DFT results

compound; space group; method; compression modulus [GPa]
AsOF; Pna2_1, No. 33; r2SCAN+rVV10; 12
AgMnZrS4; Imma, No. 74; r2SCAN; 69
La6GeSe5; C2/m; r2SCAN+rVV10; 72
Y2CuB4O10; P2_1/c, No. 14; r2SCAN; 201
Heusler Fe2MnGe; -; r2SCAN; 134
La3In4Al2; C2/m; r2SCAN; 56
La2PtZnIn; P2_1/m, No. 11; r2SCAN; 58
NdAuGe; P6_3mc, No. 186; r2SCAN; 92
Y2FePdC; P4/mmm, No. 123; r2SCAN; 107
Ti2CF2 MXene; -; r2SCAN+rVV10; 87
TbPtIn; P-62m, No. 189; r2SCAN; 111
TaFe2B2; I4/mmm, No. 139; r2SCAN; 243